Li2Lu2Pd2SiSn (R3m) (fixed Li2Lu2Pd2SiGe cell) was studied in DFT-PBEsol, where its stiffness matrix element C33 equals 255.0 GPa, its stiffness matrix element C44 equals 51.26 GPa, its isotropic Poisson ratio (VRH) equals 0.296, its polycrystalline longitudinal sound velocity equals 4.726 km/s, its S-wave velocity of the polycrystalline material equals 2.545 km/s and its Debye temperature ΘD from the average sound velocity equals 337.2 K.